First-principles data

When tetragonal K₃TlI₄ (I4/mmm) is calculated with r2SCAN + SOC, the r2SCAN gap with the coupling is 2.72 eV.

When orthorhombic ordered Ba₁.₅Sr₁.₅Zn₂ (Amm2) is calculated with DFT-r2SCAN, the mean Bader charge (Ba) is 0.93 e, the mean Bader charge (Sr) is 0.96 e and the mean Bader charge (Zn) is -1.32 e.

When Nb5Cr4Fe (P4/mmm) is calculated with DFT-r2SCAN, the theoretical band gap is 0.00 eV.

We ran r2SCAN+U on trigonal Cs₃Tl₂NpF₉ (P-3m1) and found that its field gradient Vzz (Tl) is -3.87 ×10²¹ V/m² and its field gradient's asymmetry (Tl) is 0.00.

We ran r2SCAN+U shifted to the HSE06 gap on triclinic Li₂AgNiCl₆ (P1) and found that its theoretical onset above band gap is 0.11 eV, its onset of direct absorption at 10 per μm is 1.55 eV, its direct absorption at 589 nm is 17 per μm and its efficiency of an ideal solar cell 0.5 μm thick by direct absorption is 29.8 %.

We ran DFT-r2SCAN on orthorhombic NaMgAsO₄ (Pnma) and found that its mean electron mass is 0.45 m_e.

We ran DFT-r2SCAN on monoclinic In₅GaS₆ (P2₁/m) and found that its field gradient Vzz (Ga) is -0.91 ×10²¹ V/m², its field gradient's asymmetry (Ga) is 0.79, its quadrupole coupling size (Ga) is 3.78 MHz and its highest NQR line (Ga) is 2.07 MHz.

When orthorhombic La₃NiRh₂InSn₂ (Amm2) is calculated with DFT-HSE06, the theoretical band gap is 0.00 eV.

We ran r2SCAN+rVV10 on monoclinic AgCuSbTe₃ (P2₁/m) and found that its nearest neighbours (Cu–Cu) is 2.50 Å, its nearest neighbours (Cu–Te) is 2.58 Å, its nearest neighbours (Ag–Te) is 2.82 Å, its nearest neighbours (Cu–Sb) is 2.90 Å and its nearest neighbours (Sb–Te) is 2.90 Å.

When 119Sn Mössbauer spectroscopy of tetragonal CaPt₄Sn₂ (P4₂/mnm) is calculated with DFT-r2SCAN, the isomer shift against CaSnO3 or SnO2 (Sn) is 1.54 mm/s, the quadrupole splitting (Sn) is -1.13 mm/s, the field gradient Vzz (Sn) is 13.6 ×10²¹ V/m² and the field gradient's asymmetry (Sn) is 0.10.

We ran DFT-r2SCAN on hexagonal Ca₂AuZn₂P₃ (P6₃/mmc) and found that its mean Bader basin volume (Ca) is 13.5 Å³, its mean Bader basin volume (Au) is 24.1 Å³, its mean Bader basin volume (Zn) is 14.7 Å³ and its mean Bader basin volume (P) is 26.3 Å³.

We ran DFT-r2SCAN on trigonal LaYCu₂GeSi (P3m1) and found that its bulk modulus is 92 GPa.